Computed values

When Ge at the Sn position in tetragonal Nb2NiRuSn2 [I-42d, No. 122] (in the growth that favours it most) is calculated with r²SCAN with HSE06 band edges, the formation energy with the Fermi level at midgap is 0.42 eV.
When a (001) slab of orthorhombic Y4PtS2 [Cmcm, No. 63] (top layer S, then Y and S) is calculated with r2SCAN, the E_vac − E_F is 3.91 eV.
When a (001) slab of orthorhombic Cs2MgCl4 [Pnma, No. 62] (top layer Cs, then 2 Cl) is calculated with r²SCAN+rVV10, the outward displacement of the outermost Cs atoms relative to the slab centre is 0.00 Å.
When an O monovacancy in CrVO4-type InPO4 (site 8f at 0 0.25 0.06) is calculated with r²SCAN with HSE06 band edges (remark: further charges may be stable), the 300 K emission peak width (FWHM) for capture of a CBM electron by the +1 charge state is 0.86 eV.
We ran r²SCAN with HSE06 band edges on V2O5 [Cc] (remark: only lower bounds) and found that its p-type limit of E_F − E_V is 2.00 eV and its n-type pinning energy below the conduction band minimum is -0.46 eV.
When a complex of Y at the Hf position and the H interstitial in hafnon (HfSiO4) is calculated with HSE06, the metastable charge-state transition level (-1/0) referenced to the VBM is 6.49 eV, the metastable charge-state transition level (-1/0) under the CBM is 0.75 eV, the metastable charge-state transition level (-2/-1) referenced to the VBM is 3.76 eV and the metastable charge-state transition level (-2/-1) under the CBM is 3.48 eV.
We ran r²SCAN+rVV10 on monoclinic NiVTe4 [P2/m, No. 10] and found that its calculated electronic band gap is 0.00 eV.
We ran r2SCAN on a (100) slab of face-centered cubic Co (top layer Co, then Co) and found that its scalar surface stress ½ Tr f (positive if tensile) is 2.0 N/m.